First-principles data

r2SCAN run on FeSi-type RuSi, +2.25% biaxial strain in the (001) plane finished: V/N = 13.3 Å³/atom
LDA run on triclinic SiGe₃S₄Se₄ in P1, #1 (remark: doubtful) finished: harmonic mean of the directional hole effective masses = 0.979 m_0
r2SCAN run on hexagonal CsH in P6₃/mmc, #194 finished: frequency of the lowest Γ-point optical mode (negative values denote imaginary frequencies) = 43.44 cm-1, mean electronic dielectric constant ε_∞ = 2.939, orientationally averaged refractive index in the long-wavelength limit = 1.714, signed birefringence (n_ε − n_ω) = 0.028 [experimental value: CsH (Fm-3m): refractive index = 1.28 (at 589 nm)]
r2SCAN+SOC run on TiNbCu2Si4 in P4mm finished: V/N = 13.8 Å³/atom
r2SCAN run on orthorhombic NbAu in Pmma, #51 finished: frequency of the lowest Γ-point optical mode (negative values denote imaginary frequencies) = 71.06 cm-1
PBEsol run on CoAlSi in P21/m, at 3 GPa (remark: without LO-TO splitting) finished: highest Γ-point phonon frequency = 473 cm-1
PBEsol run on tetragonal Ag₂CuVTe₄ in P-42m, #111 (remark: doubtful) finished: mean electronic dielectric constant ε_∞ = 10.40, average lattice thermal conductivity at 300 K = 2.943 W/m-K, lattice thermal conductivity κ_⊥ (normal to c) at 300 K = 2.646 W/m-K, c-axis κ_lat at 300 K = 3.539 W/m-K, mean phonon thermal conductivity κ_ph at 300 K, excluding phonon-isotope scattering = 2.965 W/m-K, orientationally averaged refractive index in the long-wavelength limit = 3.225
WC run on tetragonal Y₃Ru₂In in P4/mmm, #123 finished: density of electronic states g(E) within roughly 0.2 eV on either side of the Fermi level = 0.537 states/eV per atom
PBEsol run on trigonal LaAlWO₆ in P312, #149 finished: E_f = -2.88 eV atom⁻¹
PBEsol run on wurtzite-derived ZnSiN₂, +5.4% shear strain between [001] and [100] finished: static k value = 9.8
r2SCAN run on tetragonal CdSnAs₂ in P-4m2, #115 finished: V/N = 28.4 Å³/atom
LDA run on tetragonal Sc₄MoAl₃ in I4/mmm, #139 (remark: doubtful: it includes the strain energy of another functional's geometry) finished: E_f = -0.37 eV atom⁻¹
HSE06 run on tetragonal V₈Au in I4/mmm, #139, -1% biaxial strain in the (001) plane finished: V/N = 13.3 Å³/atom
PET-MAD-S 1.6 (machine-learned potential) run on orthorhombic AlGaPSb in Pmc2₁, #26 finished: modulus of rigidity (Hill average) = 37.51 GPa, isotropic Young's modulus in the Voigt–Reuss–Hill (VRH) scheme = 93.83 GPa, highest Γ-point phonon frequency of the simulation cell = 423.2 cm-1, E_mix (ref. Al₂PSb and Ga₂PSb, both Pmc21) = 6.279 meV atom⁻¹, ν (Hill average) = 0.251, Vickers hardness H_V from an empirical formula = 5.663 GPa
PET-MAD-S 1.6 (machine-learned potential) run on Ag2AlAsS4 in P1, +1.6% biaxial strain in the (001) plane finished: V/N = 22.3 Å³/atom
r2SCAN+rVV10 run on ScAl3Si2O10 in Pnn2 finished: E_f = -3.30 eV atom⁻¹